First-principles data

[HSE] Cr2O3 [R-3c]: maximum local magnetic moment = 2.42 μ_B, magnetisation μ0M = 0.00 T, energy of the lowest non-ferromagnetic order relative to the ferromagnetic state = -58 meV per magnetic atom [expt.: ordered moment 2.76 μB (corundum, for Cr, extrapolated to 0 K)]
[r2SCAN+U] HgMnF6 [R-3, no. 148]: ρ = 5.78 g cm⁻³
[r2SCAN+rVV10] MgZn3Se4 [P-43m]: ρ = 4.77 g cm⁻³, formation energy ΔEcp relative to the most competing phases = 20 meV atom⁻¹, energy of cohesion = 3.18 eV atom⁻¹
[r2SCAN+U] Mn2Cr(PO4)2 [P21/c, no. 14]: E_f = -2.38 eV atom⁻¹
[r²SCAN] Sc2WOs3 [P63/mmc, no. 194]: ρ = 13.78 g cm⁻³, formation energy ΔEcp relative to the most competing phases = -4 meV atom⁻¹, energy of cohesion = 7.11 eV atom⁻¹, DOS at the Fermi level = 0.86 per eV per atom
[GGA-PBE] chalcopyrite BeCN2: calculated band gap Eg = 3.85 eV
[r2SCAN+rVV10] K2HgSe2 [Ibam]: ρ = 4.55 g cm⁻³, formation energy ΔEcp relative to the most competing phases = 6 meV atom⁻¹, energy of cohesion = 2.58 eV atom⁻¹
[r2SCAN+rVV10] LiMoCl4 [P2/m, no. 10]: cell volume per atom = 21.5 Å³ per atom
[r²SCAN] ζ-dimanganese nitride: E_f = -0.44 eV atom⁻¹
[r2SCAN+U with independent particles and r2SCAN+U's gap, at long wavelengths] NaFeO2 (sodium ferrite) [Fd-3m, no. 227], gap: own, wavelength: 589, thickness: 500: zero-frequency IPA refractive index n(0) = 2.15, independent-particle birefringence Δn in the long-wavelength limit = 0.009
[GGA-PBE] ZrGa4 [I4/mmm, no. 139], no spin: shear modulus μ = 42 GPa, E-modulus = 107 GPa
[r2SCAN+D4] P4Se2S2 [C2/c, no. 15]: ρ = 2.89 g cm⁻³, formation energy ΔEcp relative to the most competing phases = 46 meV atom⁻¹